product complex of the gas-phase silylation Al(CH3CH(CH3)O)(CH3)2 + SiH4 → Al(SiH3)(CH3)2 + CH3CH(CH3)OH, calculated as a singlet by r2SCAN-D4//ωB97X-D3(BJ) (remark: not checked against measurements) → enthalpy at 298 K relative to the separated reactants 46.1 kJ/mol
the reactant complex of the gas-phase oxidative addition Ni(PF3)3 + H2O → NiH(OH)(PF3)3, singlet by r2SCAN-D4//ωB97X-D3(BJ) (remark: not checked against measurements) → enthalpy at 298 K relative to the separated reactants -62.8 kJ/mol
the product complex of the gas-phase ligand exchange Si(CH3)4 + AlH3 → SiH(CH3)3 + AlH2(CH3), singlet by ωB97M-V//ωB97X-D3(BJ) (remark: not checked against measurements) → enthalpy at 298 K relative to the separated reactants -33.3 kJ/mol
reactant complex of the gas-phase abstraction Ti(N(CH3)2)4 + OH → Ti(CH3NCH2)(N(CH3)2)3 + H2O, 2S+1 = 2 by r2SCAN-D4//ωB97X-D3(BJ) (remark: not checked against measurements) → enthalpy at 298 K relative to the separated reactants -219.3 kJ/mol
product complex of the gas-phase protolysis Ir(C2H4)2Cp + HI → Ir(C2H4)2I + CpH, calculated as a singlet by r2SCAN-D4//ωB97X-D3(BJ) (remark: not checked against measurements) → enthalpy at 298 K relative to the separated reactants -46.2 kJ/mol
post-reaction complex for the gas-phase ligand metathesis AlF3 + SiH2I2 → AlF2I + SiH2FI, calculated as a singlet by PW6B95-D3(BJ)//ωB97X-D3(BJ) (remark: not checked against measurements) → enthalpy at 298 K relative to the separated reactants -81.8 kJ/mol
post-reaction complex for the gas-phase ligand metathesis MoCl4 + AlH(CH3)2 → MoHCl3 + Al(CH3)2Cl, 2S+1 = 3 by r2SCAN-D4//ωB97X-D3(BJ) (remark: not checked against measurements) → enthalpy at 298 K relative to the separated reactants -138.2 kJ/mol
reactant complex (RC) for the ligand-exchange reaction WCl5 + SiH2I2 → WCl4I + SiH2ClI in the gas phase, 2S+1 = 2 by r2SCAN-D4//ωB97X-D3(BJ) (remark: not checked against measurements; strong spin-orbit coupling is left out) → enthalpy at 298 K relative to the separated reactants -9.6 kJ/mol
product complex of the gas-phase silylation MoCp(CO)2(NO) + SiH4 → Mo(SiH3)(CO)2(NO) + CpH, calculated as a singlet by r2SCAN-D4//ωB97X-D3(BJ) (remark: not checked against measurements) → enthalpy at 298 K relative to the separated reactants 111.2 kJ/mol
intermediate of the gas-phase ligand exchange Al(CH3CH(CH3)O)(CH3)2 + AlCl3 → Al(CH3)2Cl + Al(CH3CH(CH3)O)Cl2, singlet state, after bond formation but before bond cleavage by PBE0-D3(BJ)//ωB97X-D3(BJ) (remark: not checked against measurements) → enthalpy at 298 K relative to the separated reactants -227.8 kJ/mol
encounter complex of Ru(CO)3 and CH3CH2I en route to the oxidative-addition product Ru(C2H5)I(CO)3 in the gas phase, calculated as a singlet by PBE0-D3(BJ)//ωB97X-D3(BJ) (remark: not checked against measurements) → enthalpy at 298 K relative to the separated reactants -121.1 kJ/mol
intermediate of the gas-phase protolysis Pt(MeCp)(CH3)3 + HCl → Pt(MeCp)(CH3)2Cl + CH4, spin multiplicity 1, reacting bonds limited to the existing Pt-C and the new H-C by r2SCAN-D4//ωB97X-D3(BJ) (remark: not checked against measurements) → enthalpy at 298 K relative to the separated reactants 101.1 kJ/mol
product complex for the gas-phase abstraction reaction NbCl5 + CH3 → NbCl4 + CH3Cl, 2S+1 = 2 by r2SCAN-D4//ωB97X-D3(BJ) (remark: not checked against measurements) → enthalpy at 298 K relative to the separated reactants -57.7 kJ/mol
reactant complex of the gas-phase reaction Al(CH3CH(CH3)O)(CH3)2 + SiCl(OSiH3)3 → Al(CH3)2Cl + Si(OSiH3)3(OCH(CH3)2), singlet; second reactant: a molecular model of a chloride; surface modeled: silica by PW6B95-D3(BJ)//ωB97X-D3(BJ) (remark: not checked against measurements) → enthalpy at 298 K relative to the separated reactants -110.0 kJ/mol
reactant complex of the gas-phase oxidative addition MoCp2 + SiH2Cl2 → MoH(SiHCl2)Cp2, 2S+1 = 3 by PBE0-D3(BJ)//ωB97X-D3(BJ) (remark: not checked against measurements) → enthalpy at 298 K relative to the separated reactants -16.9 kJ/mol
reactant complex of the gas-phase insertion Al(CH3CH(CH3)O)(CH3)2 + SiCl2 → Al(CH3CH(CH3)O)(SiCl2CH3)(CH3), calculated as a singlet by r2SCAN-D4//ωB97X-D3(BJ) (remark: not checked against measurements) → enthalpy at 298 K relative to the separated reactants -70.4 kJ/mol
reactant complex of the gas-phase ligand exchange SiH3N(CH3)2 + AlI3 → SiH3I + Al(N(CH3)2)I2, calculated as a singlet by PW6B95-D3(BJ)//ωB97X-D3(BJ) (remark: not checked against measurements) → enthalpy at 298 K relative to the separated reactants -143.7 kJ/mol
WOCl4···CH3OH reactant complex on the gas-phase addition pathway to W(CH3O)(OH)Cl4, calculated as a singlet by ωB97M-V//ωB97X-D3(BJ) (remark: not checked against measurements) → enthalpy at 298 K relative to the separated reactants -75.5 kJ/mol
the reactant complex of the gas-phase reaction Ru(cyclo[CHCHCHCHN])(EtCp) + C6H5OH → Ru(OC6H5)(EtCp) + cyclo[CHCHCHCHNH], singlet; second reactant: a molecular model of a phenolic hydroxyl; surface modeled: an oxidised carbon mask, or a resist by r2SCAN-D4//ωB97X-D3(BJ) (remark: not checked against measurements) → enthalpy at 298 K relative to the separated reactants -51.7 kJ/mol
post-reaction complex for the gas-phase ligand metathesis TiF4 + Si2H6 → TiHF3 + SiH3SiH2F, calculated as a singlet by r2SCAN-D4//ωB97X-D3(BJ) (remark: not checked against measurements) → enthalpy at 298 K relative to the separated reactants 68.7 kJ/mol
ligand-exchange intermediate for MoOCl3(g) + AlH(CH3)2(g) → MoH(O)Cl2(g) + Al(CH3)2Cl(g), doublet, with both the old and the new bonds by PW6B95-D3(BJ)//ωB97X-D3(BJ) (remark: not checked against measurements) → enthalpy at 298 K relative to the separated reactants -162.5 kJ/mol
reactant complex of the gas-phase abstraction MoH2Cp2 + CH3 → MoHCp2 + CH4, 2S+1 = 2 by ωB97M-V//ωB97X-D3(BJ) (remark: not checked against measurements) → enthalpy at 298 K relative to the separated reactants -5.2 kJ/mol
reactant complex (RC) for the ligand-exchange reaction RuF5 + Si2H6 → RuHF4 + SiH3SiH2F in the gas phase, spin multiplicity 4 by PBE0-D3(BJ)//ωB97X-D3(BJ) (remark: not checked against measurements) → enthalpy at 298 K relative to the separated reactants -80.6 kJ/mol
post-reaction complex for the gas-phase ligand metathesis MoO2Br2 + SiH(CH3)3 → MoH(O)2Br + SiBr(CH3)3, calculated as a singlet by r2SCAN-D4//ωB97X-D3(BJ) (remark: not checked against measurements) → enthalpy at 298 K relative to the separated reactants 11.8 kJ/mol